r²SCAN+rVV10 with HSE06 band edges gives a P6₃/mmc MoSe₂(0001)/P6₃/mmc InGaO₃(0001) heterostructure a valence offset (film less substrate) of 2.41 eV and a conduction offset (film less substrate) of 0.52 eV.